Computed values

fcc Ag, Va_Ag-Cu_Ag pair, in the lowest-energy configuration along its migration path | PBEsol (remark: a rival form or path lies close; this method missed its lab check) | isotropic principal value of the elastic dipole (positive if it expands the crystal): -7.5 eV